Computed values

At the r²SCAN+rVV10 level, the band of the Si-H stretch of SiH bonded to three Si (2 modes per cell) at the reacting site before the step SiH2CH3* → SiH* + CH4(g) (at two bonded surface atoms (Si-SiH2CH3 and Si-H)) on otherwise H-passivated (110) surface of Si (supercell cross-section 1.3 nm²) shows a harmonic wavenumber of the band's lowest mode of 2144 cm-1 and a harmonic wavenumber of the band's highest mode of 2166 cm-1. According to r²SCAN+rVV10, the band of the Si-N stretch of NH2 bonded to Si (mixed with the motion of the slab's own bonds; 2 modes per cell) at the reacting site before the step N-H* + SiMe2(NMe2)2 → N-SiMe2(NMe2)* + HNMe2 on (0001) surface of β-Si3N4 bearing 6.0 NH2 and 6.0 NH per square nanometer (supercell cross-section 1.5 nm²) (remark: such values missed their lab check in r2SCAN+rVV10) has a harmonic wavenumber of the band's lowest mode of 834 cm-1, a harmonic wavenumber of the band's highest mode of 842 cm-1, a harmonic wavenumber (as seen by a field normal to the surface) of 842 cm-1 and a harmonic wavenumber (as seen by a field parallel to the surface) of 835 cm-1. According to r²SCAN+rVV10, the band of the bend of OH bonded to Hf (2 modes per cell) at the reacting site before the step Hf-O-H* + SiH3(NiPr2) → Hf-O-SiH3* + HNiPr2 (earlier: HfCl4 binds at O-H and loses Cl as HCl, then H2O replaces the grafted group's Cl with OH, releasing HCl (three times)) on hydroxylated (101) face of α-cristobalite SiO2 with 4.9 OH nm⁻² present as single silanols (supercell cross-section 1.6 nm²) (remark: such values missed their lab check in r2SCAN+rVV10; less sure, as it couples to atoms that were held) has a harmonic wavenumber of the band's lowest mode of 625 cm-1 and a harmonic wavenumber of the band's highest mode of 653 cm-1.